First-principles data

Within HSE, BaSrBiTaO6 (R3) is found to have a calculated VBM–CBM gap of 3.80 eV.
In2MgLi (I4/mmm, #139) was studied in r²SCAN, where its volume per atom equals 21.4 A^3/atom.
Ge3Si (P3m1) was studied in r²SCAN+rVV10, where its ΔE_f equals 0.03 eV/atom.
Ga4GeSiS4 (R3m) was studied in r²SCAN+rVV10, averaged at 300 K, where its direction-averaged hole mass equals 0.41 m₀.
strontium hafnium sulfide (SrHfS3) (Pnma, #62) was studied in r²SCAN+rVV10 (remark: without LO-TO splitting), where its ω_max(Γ) equals 368 cm⁻¹.
Within r²SCAN, Zr2LiPTe2 (R-3m, #166) is found to have a volume per atom of 22.6 A^3/atom.
Within r²SCAN+rVV10, Sr2OBr2 (Ibam) is found to have a calculated VBM–CBM gap of 3.91 eV.
Sr2ZnTeO6 (I4/m) was studied in r²SCAN, where its highest hole effective mass in any crystal direction equals 2.62 m₀, its VB1–VB2 splitting at the VBM equals 0.31 eV, its smallest splitting between the lowest and next conduction bands near the conduction band minimum equals 3.73 eV and its minimum VB1–VB2 splitting over states near the VBM equals 0.00 eV.
Within r²SCAN, KNbSiO5 (Imm2) is found to have a volume per atom of 14.2 A^3/atom.
Within DFT-LDA, thorium diantimonide (ThSb2) (P4/nmm, #129) is found to have a magnetic moment of 0.00 Bohr magnetons per atom.
Within HSE, bismuth tellurobromide (BiTeBr) (Pnma, #62) is found to have a calculated VBM–CBM gap of 1.79 eV. As measured, BiTeBr (CdI2 type, P3m1) has a band gap of 0.6 eV (approximate value).
Within r²SCAN+rVV10 with independent particles and r²SCAN+rVV10's gap, where absorption reaches 1 per μm, cesium platinum iodide (Cs2PtI6) (Fm-3m, #225) (remark: by direct transitions alone, 0.68 eV above the indirect gap) is found to have a photon energy at which the absorption coefficient reaches 1 μm⁻¹ of 1.24 eV.